First-principles data

We ran PBEsol on SnGa2Mg4Ba (P4/mmm) and found that its density of states within about 0.2 eV of the Fermi level is 0.340 states/eV per atom, its shear modulus (Hill average) is 28.75 GPa, its Young's modulus (Hill average) is 70.23 GPa, its elastic constant C11 is 77.19 GPa, its elastic constant C12 is 23.00 GPa and its elastic constant C13 is 25.95 GPa.
We ran LDA on Mg2SeTe (P3m1) (-1.5% biaxial strain in the (0001) plane) and found that its energy relative to the unstrained cell is 2.915 meV/atom and its mean in-plane stress, positive in tension is -1.074 GPa.
When SnAu (Cmcm) is calculated with LDA (VWN), the density of states within about 0.2 eV of the Fermi level is 0.446 states/eV per atom and the mean Fermi velocity is 10.40 10⁵ m/s.
We ran PBEsol on MgZn5Y4Mn2 (I4mm) (remark: doubtful: the cell and its end members may not have kept one structure) and found that its energy of mixing from Mg3Y2Mn and Zn3Y2Mn in the P4/mmm structure is 4.625 meV/atom.
We ran optB88-vdW on GeCu (P6_3/mmc) (remark: doubtful) and found that its mean Fermi velocity is 10.21 10⁵ m/s.
When KSbSe2 (R-3m) is calculated with PBEsol, the density is 4.646 g/cm³, the mean distance to the nearest neighbour is 2.978 Å, the lattice constant a is 4.153 Å, the lattice constant c is 22.88 Å and the mean distance from the K site to its 6 nearest neighbours is 3.262 Å.
When orthorhombic NiGe (+1% [001] uniaxial strain) is calculated with LDA, the theoretical band gap is 0.00 eV.
We ran r2SCAN+D3(BJ)+SOC on ZnCaSi2 (R-3m) and found that its mean Fermi velocity is 7.294 10⁵ m/s.
We ran MS-PBEl on ZrHfMgCaN4 (P2/m) and found that its hole mass (harmonic mean over directions) is 0.417 m_e and its energy of mixing from Mg2HfZrN4 and Ca2HfZrN4 in the P2/m structure is 45.36 meV/atom.
We ran r2SCAN+D4 on BeCuAlSe3 (Cm) (remark: doubtful: it includes the strain energy of another functional's geometry) and found that its formation energy is -0.79 eV per atom.
We ran HSE06 on AlB2-type Ga2Ba and found that its density of states within about 0.4 eV of the Fermi level is 0.457 states/eV per atom.
We ran HSE06 on Sc2Co3Ga (R-3m) (+1% uniaxial strain along [1-100], other dimensions held) (remark: without LO-TO splitting) and found that its highest zone-center phonon is 359 cm⁻¹.